Simulation summary

formula & symmetry & functional & theoretical energy gap [eV] \\
\hline
ScAg2Ga & Fm-3m & DFT (LDA) & 0.00 \\